Simulation summary

Within r²SCAN+rVV10, RbInThCl6 (space group P-31c) is found to have a computed band gap E_g of 3.50 eV.
Ca7GeN6 (space group Pbcn) was studied in HSE06, where its computed band gap E_g equals 2.78 eV.
Within r²SCAN+U, iron oxyfluoride (space group P2₁/c) is found to have a computed band gap E_g of 2.87 eV.
AmCFO₃ (space group P6̄2m) was studied in HSE06, where its computed band gap E_g equals 3.37 eV.
Within HSE06, scandium trifluoride (space group P6/mmm) is found to have a computed band gap E_g of 8.80 eV.
Within HSE06, FHgIn (space group P4/nmm) is found to have a computed band gap E_g of 0.00 eV.
Pt2GeSi (space group Pmc21) was studied in r²SCAN, where its computed band gap E_g equals 0.00 eV.
BiCa₂GaO₆ (space group P2₁/c) was studied in HSE06, where its computed band gap E_g equals 2.75 eV.